Simulation summary

Task: estimate the r²SCAN result for a freestanding sheet of HfSeTe.
Answer: ionization potential 5.04 eV